Calculated properties

r²SCAN gives Sr2CuO2(CO3) (I4/m, No. 87) a bulk modulus of 96 GPa.
r²SCAN gives HfNb4Mo5 (P4/mmm, No. 123) a bulk modulus of 209 GPa.
r²SCAN predicts that ZrMnAl (Imma, No. 74) has a bulk modulus of 90 GPa.
r²SCAN gives LaVNiP2 (I-4m2, No. 119) a bulk modulus of 107 GPa.